Computed values

PBEsol gives trigonal calcium palladium germanide Ca6Pd2Ge (space group P31m) a lattice constant a of 7.755 Å and a lattice constant c of 4.614 Å.

r2SCAN predicts that Sb substituting for Hf in Ba4HfO6 (space group R-3c) (1 in 4) has a lattice constant a of 10.41 Å, a lattice constant c of 12.92 Å, a mean distance from the doped site to its 6 nearest neighbours of 2.189 Å and a change in volume per atom of 0.469 %.

r2SCAN predicts that Ca4Pd2Au (space group R-3m) has a lattice constant a of 5.005 Å, a lattice constant c of 24.49 Å, a density of 5.346 g/cm³, a mean distance to the nearest neighbour of 3.056 Å and a shortest distance between two atoms of 3.040 Å.

r2SCAN predicts that a Sn atom occupying a P lattice site (Sn(P)) in tetragonal Mg4CsPAs2 (space group P4/mmm) (1/4 substitution) has a lattice constant a of 4.475 Å, a lattice constant c of 10.79 Å, a mean distance from the doped site to its 8 nearest neighbours of 2.863 Å and a change in volume per atom of 2.490 %.